Compound  Symmetry  Functional  net spin moment [μB per atom]
Na$_2$Ba$_7$Si$_2$S$_7$  P2$_1$/m, monoclinic  r2SCANh  0.00